First-principles data

formula & space group & case & functional & average volume per atom [Å³ per atom] \\
\hline
ordered In$_{0.2}$Al$_{0.8}$As$_{0.2}$P$_{0.2}$Sb$_{0.6}$ & P1 & P1-ordered, unlike-pair fraction 60% & MS1 & 27 \\